## FeSi [Pm-3m]
r2SCAN meta-GGA results
energy of formation: -0.27 eV/atom
measured: FeSi (P213): formation enthalpy = -80.3 kJ/mol (298 K)

## Sr3Sc2O5I2 [I4/mmm]
HSE06+D3 results
energy of formation: -3.10 eV/atom

## c-boron nitride
r2SCAN meta-GGA results
energy of formation: -1.32 eV/atom
measured: formation enthalpy = -266.1 kJ/mol (cubic (c-BN), 298 K)

## BeIn2S4 [I-42m]
r2SCAN+rVV10 results
energy of formation: -0.88 eV/atom

## monoclinic O8Pb2Ti3 [C2/m]
HSE06 hybrid DFT results
energy of formation: -2.56 eV/atom

## rhombohedral Al2CaO7Sb2 [R32]
HSE06 hybrid DFT results
energy of formation: -2.37 eV/atom

## monoclinic CrFO4Y [C2/m]
r2SCAN meta-GGA results
energy of formation: -2.87 eV/atom

## Mn5O8 [C2/m]
r2SCAN+rVV10 results
energy of formation: -2.12 eV/atom

## hexagonal Ge3Hf5 [P6_3/mcm]
r2SCAN+rVV10 results
energy of formation: -0.77 eV/atom

## cubic barium titanate [Pm-3m]
HSE06 hybrid DFT results
energy of formation: -3.22 eV/atom
measured: BaTiO3 (P4mm): formation enthalpy = -3.4405 eV/atom (298 K)

## tetragonal Ca2Ge4Ir4Y [I-42m]
r2SCAN meta-GGA results
energy of formation: -0.78 eV/atom

## CsCl-type cesium auride
r2SCAN meta-GGA results
energy of formation: -0.36 eV/atom

## hexagonal CaGaSn [P6_3/mmc]
rev-vdW-DF2 results
energy of formation: -0.56 eV/atom

## MnCoSn4 [I4/m]
r2SCAN meta-GGA results
energy of formation: 0.07 eV/atom

## YCo2Ge2 [I4/mmm]
r2SCAN+rVV10 results
energy of formation: -0.58 eV/atom

## hexagonal O8Ti3Zn2 [P6_3mc]
r2SCAN+U results
energy of formation: -2.78 eV/atom

## rhombohedral BRbS2 [R-3c]
r2SCAN meta-GGA results
energy of formation: -1.02 eV/atom

## rhombohedral CuGePSe [R3m]
r2SCAN meta-GGA results
energy of formation: -0.20 eV/atom

## HgZnS2 [R3m]
r2SCAN meta-GGA results
energy of formation: -0.56 eV/atom

## tetragonal Ce7O16Zr [P4/mmm]
r2SCAN meta-GGA results
energy of formation: -3.70 eV/atom

## rhombohedral GeSb3Se6 [R3]
r2SCAN+rVV10 results
energy of formation: -0.17 eV/atom

## hexagonal B4TiV [P6/mmm]
r2SCAN meta-GGA results
energy of formation: -0.94 eV/atom

## Zr2NbC [C2/m]
r2SCAN meta-GGA results
energy of formation: -0.36 eV/atom

## orthorhombic Ni6VW [Pmm2]
r2SCAN meta-GGA results
energy of formation: -0.15 eV/atom